Calculations on Mn3Fe2Ni [I4/mmm] with PBEsol yield a ρ_calc of 8.417 g/cm3, an average nearest-neighbor distance of 2.421 Å, a unit cell dimension a of 3.972 Å, a unit cell dimension c of 16.77 Å and a mean Mn-site bond distance (CN = 8) of 2.428 Å. Calculations on Pd5Ni2Sb [I4/mmm] with PBEsol yield a ρ_calc of 11.29 g/cm3, an average nearest-neighbor distance of 2.621 Å, a unit cell dimension a of 3.973 Å, a unit cell dimension c of 14.38 Å and a mean Ni-site bond distance (CN = 12) of 2.651 Å. Calculations on cubic perovskite O3SrTa (ε_biax = +3% in the (110) plane) with r2SCAN yield a ρ_calc of 7.776 g/cm3, an average nearest-neighbor distance of 2.181 Å, a distance from tantalum to the closest atom in its first coordination shell of 2.019 Å, a longest Ta–neighbour distance in the first coordination sphere of 2.076 Å and an ε⊥ (normal to the (110) plane) of -2.760 %. Calculations on CoBiO (cobalt bismuth oxide) [R-3m, rhombohedral] with r2SCAN yield a ρ_calc of 9.350 g/cm3, an average nearest-neighbor distance of 2.353 Å, a unit cell dimension a of 3.364 Å, a unit cell dimension c of 30.86 Å and a mean Co-site bond distance (CN = 4) of 2.002 Å. Calculations on the Sr-Li-Sn compound Sr4Li3Sn [Pmm2, orthorhombic] with PBEsol yield a ρ_calc of 2.825 g/cm3, an average nearest-neighbor distance of 3.184 Å, a unit cell dimension a of 4.584 Å, a cell parameter along the b axis of 4.958 Å, a unit cell dimension c of 12.67 Å and a mean Li-site bond distance (CN = 2) of 2.952 Å. Calculations on ordered LaCd0.5Zn0.5SbO [P-4m2, tetragonal] with PBEsol yield a ρ_calc of 7.068 g/cm3, an average nearest-neighbor distance of 2.604 Å, a unit cell dimension a of 4.248 Å, a unit cell dimension c of 9.518 Å and a mean Sb-site bond distance (CN = 4) of 2.807 Å. With PBEsol, we obtain for EuAgTeF [P4/nmm] a ρ_calc of 8.023 g/cm3, an average nearest-neighbor distance of 2.683 Å, a unit cell dimension a of 4.215 Å, a unit cell dimension c of 9.470 Å and a mean Te-site bond distance (CN = 4) of 2.859 Å. Calculations on NaCl3 (sodium trichloride) [R-3m, rhombohedral] with PBEsol yield a ρ_calc of 1.845 g/cm3, an average nearest-neighbor distance of 2.409 Å, a unit cell dimension a of 4.359 Å, a unit cell dimension c of 21.23 Å and a mean Na-site bond distance (CN = 6) of 2.817 Å. Calculations on the Mo-Ru-Co compound MoRu2Co [Cmcm, orthorhombic] with PBEsol yield a ρ_calc of 11.49 g/cm3, an average nearest-neighbor distance of 2.598 Å, a unit cell dimension a of 5.325 Å, a cell parameter along the b axis of 9.150 Å, a unit cell dimension c of 4.234 Å and a mean Ru-site bond distance (CN = 12) of 2.633 Å. With r2SCAN, we obtain for Tl2NbBr4I2 [I4/mmm] a ρ_calc of 5.772 g/cm3, an average nearest-neighbor distance of 2.864 Å, a unit cell dimension a of 7.394 Å, a unit cell dimension c of 11.32 Å and a mean Tl-site bond distance (CN = 12) of 3.801 Å. With r2SCAN, we obtain for IrCuS4 [P2/m] a ρ_calc of 5.976 g/cm3, an average nearest-neighbor distance of 2.233 Å, a unit cell dimension a of 4.605 Å, a cell parameter along the b axis of 3.476 Å, a unit cell dimension c of 6.671 Å and a conventional unit cell angle β of 92.31 °. With r2SCAN, we obtain for the Mn-Cu-Ga compound MnCu2Ga [P4/mmm, tetragonal] (remark: not the ground state) a ρ_calc of 7.998 g/cm3, an average nearest-neighbor distance of 2.630 Å, a unit cell dimension a of 3.782 Å, a unit cell dimension c of 3.655 Å and a shortest distance between copper and a neighbouring atom of 2.630 Å. With r2SCAN, we obtain for BaPt2BiSb (barium platinum bismuth antimonide) [P21/m, monoclinic] a ρ_calc of 11.28 g/cm3, an average nearest-neighbor distance of 2.828 Å, a unit cell dimension a of 4.907 Å, a cell parameter along the b axis of 4.816 Å, a unit cell dimension c of 10.70 Å and a conventional unit cell angle β of 91.59 °. Calculations on Hf (hafnium) [Im-3m, cubic] with r2SCAN yield a ρ_calc of 13.37 g/cm3, an average nearest-neighbor distance of 3.065 Å, a unit cell dimension a of 3.539 Å and a mean Hf-site bond distance (CN = 8) of 3.065 Å. Experimentally, Hf (Im-3m) has a density of 12.61 g/cm³ (bcc, 2273 K) and a = 3.61 Å (β, bcc). Calculations on NNa3O3Se [R3c, rhombohedral] with PBEsol yield a ρ_calc of 3.041 g/cm3, an average nearest-neighbor distance of 1.931 Å, a unit cell dimension a of 8.268 Å and a mean Na-site bond distance (CN = 2) of 2.322 Å. Calculations on PtZnPb2O6 (platinum zinc lead oxide) [R3, rhombohedral] (ordered R3 structure with 74% unlike-atom pairs) with PBEsol yield a ρ_calc of 8.557 g/cm3 and an average nearest-neighbor distance of 2.068 Å. Calculations on Sc5Ag4Cd [P4/mmm] with r2SCAN yield a ρ_calc of 6.264 g/cm3, an average nearest-neighbor distance of 2.962 Å, a unit cell dimension a of 3.437 Å, a unit cell dimension c of 17.25 Å and a mean Cd-site bond distance (CN = 14) of 3.237 Å. With PBEsol, we obtain for Hg2STe2Zn [P3m1, trigonal] a ρ_calc of 7.123 g/cm3, an average nearest-neighbor distance of 2.626 Å, a unit cell dimension a of 4.337 Å, a unit cell dimension c of 10.79 Å and a mean Zn-site bond distance (CN = 4) of 2.573 Å. With r2SCAN, we obtain for Cr2N [I41/amd] a ρ_calc of 7.005 g/cm3, an average nearest-neighbor distance of 1.924 Å, a unit cell dimension a of 3.903 Å, a unit cell dimension c of 7.343 Å and a mean Cr-site bond distance (CN = 3) of 1.944 Å. In the lab, Cr2N (P-31m) shows a density of 6.51 g/cm³ (X-ray density). Calculations on the In-Sc-Bi compound InScBi [P4/nmm, tetragonal] with r2SCAN yield a ρ_calc of 7.598 g/cm3, a unit cell dimension a of 4.772 Å, a unit cell dimension c of 7.078 Å and a mean In-site bond distance (CN = 9) of 3.224 Å. Calculations on the Mn-Ga-Pb compound Mn5Ga2Pb [I-4m2, tetragonal] with PBEsol (remark: not the ground state) yield a ρ_calc of 9.376 g/cm3, an average nearest-neighbor distance of 2.578 Å, a unit cell dimension a of 3.952 Å, a unit cell dimension c of 14.09 Å and a mean Pb-site bond distance (CN = 12) of 2.757 Å. With r2SCAN, we obtain for Bi4SnS4 (bismuth tin sulfide) [C2/m, monoclinic] a ρ_calc of 6.581 g/cm3, an average nearest-neighbor distance of 2.755 Å, a unit cell dimension a of 14.31 Å, a cell parameter along the b axis of 4.175 Å, a unit cell dimension c of 10.70 Å and a conventional unit cell angle β of 121.2 °. With r2SCAN, we obtain for K3GaP2 (potassium gallium phosphide) [C2/c, monoclinic] a ρ_calc of 1.874 g/cm3, an average nearest-neighbor distance of 2.721 Å, a unit cell dimension a of 13.25 Å, a cell parameter along the b axis of 8.760 Å, a unit cell dimension c of 7.921 Å and a conventional unit cell angle β of 106.3 °. Calculations on ordered In0.2Al0.8Sb0.4As0.6 [I-4m2, tetragonal] with r2SCAN yield a ρ_calc of 4.331 g/cm3, an average nearest-neighbor distance of 2.542 Å, a unit cell dimension a of 4.215 Å, a unit cell dimension c of 29.83 Å and a mean Sb-site bond distance (CN = 4) of 2.638 Å. With r2SCAN, we obtain for the Mn-Fe-Pd-Ni compound MnFePdNi5 [Amm2, orthorhombic] a ρ_calc of 9.087 g/cm3, an average nearest-neighbor distance of 2.485 Å, a unit cell dimension a of 3.579 Å, a cell parameter along the b axis of 7.203 Å, a unit cell dimension c of 7.240 Å and a mean Pd-site bond distance (CN = 12) of 2.575 Å. With PBEsol, we obtain for Fe2Pt7 [P-31m] a ρ_calc of 18.90 g/cm3, an average nearest-neighbor distance of 2.665 Å, a unit cell dimension a of 4.740 Å, a unit cell dimension c of 6.668 Å and a mean Pt-site bond distance (CN = 12) of 2.742 Å. Calculations on MnPtSe4 (manganese platinum selenide) [C2/m, monoclinic] with r2SCAN+rVV10 yield a ρ_calc of 7.374 g/cm3, an average nearest-neighbor distance of 2.507 Å, a unit cell dimension a of 12.64 Å, a cell parameter along the b axis of 3.671 Å, a unit cell dimension c of 6.314 Å and a conventional unit cell angle β of 119.6 °. With r2SCAN+rVV10, we obtain for Ni2Se3 (nickel selenide) [R-3m, rhombohedral] a ρ_calc of 6.977 g/cm3, an average nearest-neighbor distance of 2.374 Å, a unit cell dimension a of 3.500 Å and a mean Ni-site bond distance (CN = 6) of 2.440 Å. With r2SCAN, we obtain for the Nb-Co-Ni compound Nb2CoNi3 [Cmmm, orthorhombic] a ρ_calc of 9.163 g/cm3, an average nearest-neighbor distance of 2.536 Å, a unit cell dimension a of 3.593 Å, a cell parameter along the b axis of 11.28 Å, a unit cell dimension c of 3.762 Å and a mean Ni-site bond distance (CN = 12) of 2.622 Å. With r2SCAN+rVV10, we obtain for ReTe2 (rhenium ditelluride) [P-6m2, hexagonal] a ρ_calc of 8.878 g/cm3, an average nearest-neighbor distance of 2.690 Å, a unit cell dimension a of 3.688 Å, a unit cell dimension c of 21.02 Å and a mean Re-site bond distance (CN = 6) of 2.690 Å. In the lab, ReTe2 (orthorhombic, Pbca) shows a density of 9.712 g/cm³ (X-ray density). With r2SCAN+D3(BJ), we obtain for HfZrTaS6 (hafnium zirconium tantalum sulfide) [R3, rhombohedral] a ρ_calc of 5.591 g/cm3, an average nearest-neighbor distance of 2.488 Å, a unit cell dimension a of 6.129 Å, a unit cell dimension c of 17.61 Å and a mean S-site bond distance (CN = 3) of 2.520 Å. With r2SCAN, we obtain for ZrIrAs (zirconium iridium arsenide) [P42/mmc, tetragonal] a ρ_calc of 10.11 g/cm3 and an average nearest-neighbor distance of 2.679 Å.